At the r²SCAN+rVV10 level, monoclinic MnPS₃ in C2/m shows a bulk modulus K of 32 GPa.

According to r2SCAN, orthorhombic SnSrO₃ in Imma has a bulk modulus K of 162 GPa.

At the r2SCAN level, Ca2LaCu4Ga2 in C2/m shows a bulk modulus K of 66 GPa.

At the r2SCAN level, monoclinic PdBiO₃ in P2₁/m shows a bulk modulus K of 137 GPa.

According to r2SCAN, NbPt3 in P21/m has a bulk modulus K of 272 GPa.

At the r2SCAN level, orthorhombic In₃Ir₂HfY₂ in Amm2 shows a bulk modulus K of 101 GPa.

According to r2SCAN, orthorhombic CaSO₃ in Ama2 has a bulk modulus K of 68 GPa.

According to r2SCAN, monoclinic Ti₂PdSe₄ in C2/m has a bulk modulus K of 74 GPa.

According to r2SCAN, tetragonal InTa₃ in P4/mmm has a bulk modulus K of 170 GPa.

According to r2SCAN, CuSnF6 in C2/c has a bulk modulus K of 41 GPa.

At the r2SCAN level, monoclinic InTl₂Na₃O₆ in C2/m shows a bulk modulus K of 94 GPa.

At the r²SCAN+rVV10 level, monoclinic ThIn₂Br₆ in C2/c shows a bulk modulus K of 21 GPa.

At the r2SCAN level, CaCuN in P42/mmc shows a bulk modulus K of 103 GPa.

According to r2SCAN, cubic AlTa₆Sb in Pm-3 has a bulk modulus K of 193 GPa.

At the r2SCAN level, Th2(BO4)(PO4) in P21/c shows a bulk modulus K of 149 GPa.

According to r2SCAN, hexagonal ZnTiMg₁₄ in P-6m2 has a bulk modulus K of 44 GPa.

According to r²SCAN+rVV10, monoclinic Sn₂Zr₃Se₈ in C2/m has a bulk modulus K of 41 GPa.

At the r2SCAN level, tetragonal PdRuCaSi₂ in I-4m2 shows a bulk modulus K of 127 GPa.

According to r2SCAN, WRh5Ga4 in P4/mmm has a bulk modulus K of 232 GPa.

According to r²SCAN+rVV10, Na(CH4ON2)Cl·H2O in C2 has a bulk modulus K of 20 GPa.

At the r2SCAN level, trigonal In₂TaTi₃C₂ in P3m1 shows a bulk modulus K of 151 GPa.

According to r2SCAN, monoclinic AcHF₁₀B₂ in P2₁/m has a bulk modulus K of 31 GPa.

At the r²SCAN+rVV10 level, Ba2LaInSe5 in Cmc21 shows a bulk modulus K of 38 GPa.

According to r2SCAN, cubic Al₂Nb₃C in P4₁32 has a bulk modulus K of 199 GPa.